Calculated properties

When the reaction SiBr3Cl* → SiBr3* + Cl* on Si-terminated tetragonal WSi2(112) is calculated with r2SCAN+rVV10//rev-vdW-DF2 (remark: not checked against measurements), the surface reaction energy ΔE, each adsorbate in its own cell is -1.74 eV.

When niobium substituting for molybdenum next to one hydrogen adatom in free-standing monolayer 2H-MoS2 is calculated with rev-vdW-DF2, the ground-state charge for electron chemical potential at midgap is 0.00 e.